Calculations on La4S4TeSe (space group C2/m) with PET-OMAD-S (machine-learned potential) yield a Hill-averaged shear modulus GH of 12.04 GPa, a Hill-averaged Young's modulus of 32.84 GPa, a Γ-point frequency of the computational cell's topmost phonon branch of 257.9 cm⁻¹, a Poisson's ratio (Voigt–Reuss–Hill average) of 0.363, an isotropic aggregate VP of 3.586 km/s and a transverse wave speed cT in a polycrystalline solid of 1.661 km/s. Calculations on IrKO₂ (space group No. 194) with r²SCAN yield a reciprocal of the direction-averaged inverse hole effective mass of 2.413 m0.